Calculated properties

* BaPdZn$_2$Ge in Imm2, P = 2 GPa: r2SCAN+SOC density of states within about 0.2 eV of the Fermi energy 0.339 states/eV per atom
* SrLa$_2$HfO$_6$ in R3: HISS conduction-band effective mass 0.53 m0
* Cs$_2$LiTlCl$_6$ in Fm$\bar{3}$m, +1% isotropic strain within the (001) plane: HISS calculated minimum vertical band gap 3.405 eV
* BaYCuS3 in Cmcm, +1.12% shear strain between [001] and [010]: r2SCAN static k value 14.1
* In$_2$Al$_2$P$_3$As in P$\bar{4}$m2, uniaxially strained by +3% along [110]: GFN1-xTB (tight binding) (remark: without LO-TO splitting) highest-frequency Γ mode without LO–TO splitting 360 cm-1
* Mg$_4$NiTl in I422: r2SCAN+rVV10 cell volume per atom 19.9 Å^3/atom
* ZrRuPdGa in I$\bar{4}$m2: HSE06 Debye temperature from elastic wave velocities 359.2 K
* CdHg$_6$Te$_7$ in R3m, at the lattice parameters of MgHg$_6$Te$_7$: PBEsol lowest Γ-point phonon frequency excluding acoustic modes (imaginary reported as negative) 13.25 cm-1
* ZrNiCuSi$_2$ in I$\bar{4}$m2: SevenNet-0 (machine-learned potential) lowest Γ-point phonon frequency excluding acoustic modes (imaginary reported as negative) 117.1 cm-1
* InAlPAs in R3m: HSE06 calculated minimum vertical band gap 2.045 eV
* Mg$_2$STe in I$\bar{4}$2d, P = 3 GPa: r2SCAN0 cell volume per atom 25.9 Å^3/atom
* ScHfIrPd in F$\bar{4}$3m: PBEsol+DMFT largest persistent d-electron local moment in the paramagnet 0.031 Bohr magnetons, largest equal-time local magnetic moment of any d shell 0.774 Bohr magnetons, effective mass enhancement 1.007